Task: estimate the RPBE//rev-vdW-DF2 result for the dissociation of MoBr4* into MoBr3* and Br* on Si-terminated hexagonal MoSi2(10-11) (remark: this method puts whole depositions too far uphill; the surface itself rearranges).
Answer: reaction energy at infinite separation of the adsorbed species -0.56 eV

Q: What does RPBE//r2SCAN+rVV10 give for the reaction ZnEt* → Zn* + Et* (further dissociation; following ZnEt2 → ZnEt* + Et*; the grafted Zn is bonded to three Co of the surface) on pristine Co(0001) surface (surface cell area 0.84 nm²) (remark: not checked against measurements)?
A: The reaction energy ΔE is 0.76 eV and the reaction energy for forming the product at the most favourable site found is 0.69 eV.